Simulation summary

Task: estimate the r²SCAN (our DFT code, unrelaxed) result for the Sb-on-Ge defect in atomic layer 4 (site 3, next to 1 Ge and 3 Si atoms) of the Si0.5Ge0.5/amorphous Ti0.50(Si,Ge)0.50 junction, sample 2.
Answer: segregation energy E_seg from the bulk -0.23 eV and shift in the Schottky barrier for electrons -0.444 eV

Task: estimate the HSE06 + SOC result for the Al-on-Si defect in atomic layer 3 (site 1, next to 4 Si atoms) of the Si/amorphous Ti0.33Si0.67 junction, sample 2.
Answer: segregation energy E_seg from the bulk -0.528 eV and shift in the Schottky barrier for electrons 0.498 eV

Q: What does r²SCAN (VASP, unrelaxed, spin orbit: False) give for In substituting for Si in the film (site 1, 3 Ti and 3 Si neighbors) of the amorphous Ti0.50Si0.50/Si contact (wide sample 5)?
A: The segregation energy E_seg from the bulk is -0.713 eV and the shift in the Schottky barrier for electrons is 0.0179 eV.

Q: What does r²SCAN (VASP, unrelaxed) give for Se for Si in plane 4 (site 1, with 2 Ge and 2 Si as neighbours) at a contact of amorphous Ti0.50(Si,Ge)0.50 on Si0.5Ge0.5, sample 14?
A: The segregation energy E_seg from the bulk is -0.352 eV and the shift in the Schottky barrier for electrons is -0.597 eV.

Task: estimate the HSE06 (our DFT code, unrelaxed) result for B for Si in plane 5 (site 1, with 4 Si as neighbours) at a contact of amorphous Ti0.50Si0.50 on Si, sample 23.
Answer: segregation energy E_seg from the bulk -0.433 eV and shift in the Schottky barrier for electrons 1.15 eV

Task: estimate the PET-MAD (a learned potential, unrelaxed) result for S for Ge in plane 2 (site 3, with 1 Ti, 3 Ge and 1 Si as neighbours) at a contact of amorphous Ti0.50(Si,Ge)0.50 on Si0.5Ge0.5, wide sample 5.
Answer: segregation energy E_seg from the bulk -0.808 eV

Q: What does r²SCAN (VASP, unrelaxed) give for the Ga-on-Si defect in atomic layer 2 (site 3, next to 4 Si atoms) of the Si/amorphous Ti0.33Si0.67 junction, sample 1?
A: The segregation energy E_seg from the bulk is -0.714 eV and the shift in the Schottky barrier for electrons is 0.243 eV.

Task: estimate the r²SCAN (VASP, unrelaxed, k points: 4) result for P substituting for Si in atomic plane 4 of the interface between amorphous Ti0.62(Si,Ge)0.38 and Si0.5Ge0.5 (site 1, coordinated by 2 Ge and 2 Si, sample 1).
Answer: segregation energy E_seg from the bulk -0.504 eV and shift in the Schottky barrier for electrons -0.752 eV

Task: estimate the r²SCAN (VASP, relaxed) result for the P-on-Si defect in atomic layer 3 (site 4, next to 4 Si atoms) of the Si/amorphous Ti0.50Si0.50 junction, sample 17.
Answer: segregation energy E_seg from the bulk -0.161 eV, shift in the Schottky barrier for electrons -0.306 eV and volume change on adding the dopant 2.77 Å^3